Calculated properties

When Ba2RuZnO6 [Fm-3m] (-2% uniaxial strain along [111]) is calculated with CHGNet 0.3.0 (machine-learned potential) (remark: not the ground state), the volume per atom is 13.6 Å³ per atom.